DFT results

We ran r2SCAN on a pair made of a B-on-N antisite defect and a N-site vacancy in h-BN (at the measured lattice, charge +1) (remark: such values missed their lab check, which had only other elements) and found that its initial-state B 1s core-level shift ΔE_B with respect to the perfect crystal for the atom at 0.8 Å from the defect centre is 0.91 eV, its initial-state B 1s core-level shift ΔE_B with respect to the perfect crystal for the atom at 1.2 Å from the defect centre is -1.54 eV, its initial-state B 1s core-level shift ΔE_B with respect to the perfect crystal for the atom at 2.0 Å from the defect centre is 2.92 eV, its initial-state B 1s core-level shift ΔE_B with respect to the perfect crystal for the atom at 2.1 Å from the defect centre is -0.44 eV, its initial-state B 1s core-level shift ΔE_B with respect to the perfect crystal for the atom at 2.5 Å from the defect centre is 1.54 eV and its initial-state B 1s core-level shift ΔE_B with respect to the perfect crystal for the atom at 2.7 Å from the defect centre is -0.51 eV.